Simulation summary

According to DFT-r2SCAN, W4Mo5 (I4/mmm) has a principal plasma energy ratio ħω_p,mid/ħω_p,max of 0.98, a total solar absorptance of a smooth, flat surface of 36 %, a daylight transmittance at a film thickness of 200 nm of 0.00 %, a −Re(ε)/Im(ε) at a wavelength of 555 nm of 0.00, a reflectance R at λ = 555 nm of 57 % and a polarised reflectance contrast ΔR at 555 nm of 0 points.